Simulation summary

DFT (r2SCAN) predicts that B4 Ti1 U1 (space group P6/mmm) has a calculated density of 9.29 g/cm³, an E_hull (compound itself excluded from the hull) of -7 meV/atom, an atomization energy per atom of 6.68 eV/atom and an electronic DOS g(EF) of 0.45 per eV per atom.
r²SCAN+D4 gives Cl9 H3 Sb4 (space group Pm) a calculated density of 2.95 g/cm³ and an E_hull (compound itself excluded from the hull) of 86 meV/atom.
DFT-PBE predicts that titanium trichloride (TiCl3) (space group Pnnm) has a calculated density of 2.69 g/cm³, an E_hull (compound itself excluded from the hull) of 91 meV/atom, an atomization energy per atom of 3.98 eV/atom and an electronic DOS g(EF) of 0.56 per eV per atom. In experiments on TiCl3 (hexagonal), the density is 2.64 g/cm³ (298 K). In experiments on TiCl3 (phase not stated), the cohesive energy is 3.93 eV per atom (heats of formation).
DFT-PBE gives CaCo2 (space group P63/mmc) a calculated density of 5.56 g/cm³, an E_hull (compound itself excluded from the hull) of 116 meV/atom, an atomization energy per atom of 3.87 eV/atom and an electronic DOS g(EF) of 1.13 per eV per atom.
DFT (r2SCAN) predicts that Bi2 Eu1 I1 O4 (space group P4/mmm) has a calculated density of 8.37 g/cm³, an E_hull (compound itself excluded from the hull) of -76 meV/atom and an atomization energy per atom of 4.30 eV/atom.
DFT (r2SCAN) predicts that Ag1 Sb1 Sr1 (space group P6_3/mmc) has a calculated density of 6.14 g/cm³, an E_hull (compound itself excluded from the hull) of -99 meV/atom and an atomization energy per atom of 3.28 eV/atom.
r²SCAN+U predicts that double perovskite Sr2NiTeO6 (space group C2/m) has a calculated density of 6.12 g/cm³ and an E_hull (compound itself excluded from the hull) of -42 meV/atom. In the lab, it shows a density of 6.15 g/cm³ (monoclinic distorted perovskite, X-ray density, X-ray diffraction).
DFT (r2SCAN) predicts that Ni3 P6 Sn1 (space group Pmma) has a calculated density of 5.19 g/cm³, an E_hull (compound itself excluded from the hull) of 145 meV/atom, an atomization energy per atom of 4.00 eV/atom and an electronic DOS g(EF) of 0.35 per eV per atom.
DFT (r2SCAN) predicts that KBa2IO6 (space group P21/c) has a calculated density of 5.46 g/cm³, an E_hull (compound itself excluded from the hull) of -38 meV/atom and an atomization energy per atom of 4.26 eV/atom.
DFT (r2SCAN) gives Ta2 Ti7 (space group P-62m) a calculated density of 7.40 g/cm³ and an atomization energy per atom of 5.35 eV/atom.
r²SCAN+D3 gives Cl2 N1 O1 (space group P-1) a calculated density of 1.89 g/cm³.
r²SCAN+U gives Co1 Li2 Ni1 O4 (space group P-1) a calculated density of 4.97 g/cm³ and an E_hull (compound itself excluded from the hull) of 7 meV/atom.
DFT (r2SCAN) predicts that B7 Ca1 Sc1 Si1 (space group Pmc2_1) has a calculated density of 2.85 g/cm³, an atomization energy per atom of 5.86 eV/atom and an electronic DOS g(EF) of 0.102 per eV per atom.
DFT-PBE gives MgBe2As2 (space group P-3m1) a calculated density of 3.97 g/cm³, an E_hull (compound itself excluded from the hull) of -51 meV/atom and an atomization energy per atom of 3.31 eV/atom.
r²SCAN+rVV10 predicts that PbSe (space group P4/nmm) has a calculated density of 8.39 g/cm³, an E_hull (compound itself excluded from the hull) of 167 meV/atom and an atomization energy per atom of 3.40 eV/atom. In experiments on PbSe (Fm-3m), the cohesive energy is 523 kJ/mol (heats of formation). In experiments on PbSe (cubic, Fm-3m), the density is 8.15 g/cm³.
r²SCAN+rVV10 gives Br1 Cs1 O3 Sb2 (space group Fmm2) a calculated density of 4.65 g/cm³ and an atomization energy per atom of 3.94 eV/atom.
r²SCAN+rVV10 predicts that Li3Ru2F12 (space group Cmm2) has a calculated density of 3.91 g/cm³, an atomization energy per atom of 4.16 eV/atom and an electronic DOS g(EF) of 0.541 per eV per atom.
r²SCAN+rVV10 gives Ni3 O6 Re1 (space group R3) a calculated density of 7.68 g/cm³, an atomization energy per atom of 5.37 eV/atom and an electronic DOS g(EF) of 0.374 per eV per atom.
DFT (r2SCAN) predicts that ZrNb2N4 (space group P4/mmm) has a calculated density of 6.51 g/cm³ and an electronic DOS g(EF) of 0.345 per eV per atom.
r²SCAN+rVV10 predicts that ordered Ba0.5Ca0.5PO3 (space group P312) has a calculated density of 3.57 g/cm³ and an atomization energy per atom of 5.76 eV/atom.
DFT-PBE predicts that dysprosium(III) sulfide (Dy2S3) (space group Pnma) has a calculated density of 6.47 g/cm³ and an E_hull (compound itself excluded from the hull) of 15 meV/atom. Experimentally, Dy2S3 (Pnma) has a density of 6.55 g/cm³ (orthorhombic).
DFT (r2SCAN) gives C6 Cs2 Lu1 N6 Re1 (space group Fm-3m) a calculated density of 3.96 g/cm³, an E_hull (compound itself excluded from the hull) of -40 meV/atom and an atomization energy per atom of 6.02 eV/atom.
r²SCAN+rVV10 predicts that Br2 Pb2 Te1 (space group P-3m1) has a calculated density of 6.71 g/cm³, an E_hull (compound itself excluded from the hull) of 38 meV/atom and an atomization energy per atom of 3.13 eV/atom.
r²SCAN+rVV10 predicts that magnesium sulfide (MgS) (space group P-6m2) has a calculated density of 2.65 g/cm³, an E_hull (compound itself excluded from the hull) of 59 meV/atom and an atomization energy per atom of 4.09 eV/atom. As measured, MgS (Fm-3m) has a cohesive energy of 4.01 eV per atom (298 K). As measured, MgS (cubic, Fm-3m) has a density of 2.68 g/cm³ (298 K).